First-principles data

ScInSn (space group P21/c) / HSE06 / calculated bandgap: 0.00 eV
CsLa2CuSe3S (space group Cmcm) / HSE06 / calculated bandgap: 1.86 eV
Tl2MnCr2Se6 (space group C2/m) / r²SCAN / calculated bandgap: 0.00 eV
Fe4SnP12 (space group Im-3) / HSE06 / calculated bandgap: 0.00 eV